DFT results

| Compound | Space group | Case | Functional | Result |
|---|---|---|---|---|
| TiSi2-type TiGe$_{2}$ | - | compare: mixture | RPBE against the same mixture relaxed again | energy in RPBE above the mixture of its competing phases 12 meV per atom |
| orthorhombic Cu$_{2}$NiSiS$_{4}$ (111) | #42 | - | r²SCAN | surface energy 0.6 J/m² |
| triclinic La$_{2}$Si$_{2}$O$_{7}$ | #2 | - | r²SCAN | energy of formation -3.4 eV per atom |
| ScAl2 | P6/mmm | - | r²SCAN | net moment 0.0 μB per atom |